Simulation summary

| crystal | symmetry | system | method | average electron effective mass [m0] |
|---|---|---|---|---|
| KGaGeO4 | I-4 | - | r²SCAN | 0.44 |
| YbOCl | R-3m | [11-20] axis strained uniaxially by -1% | rev-vdW-DF2 | 1.29 |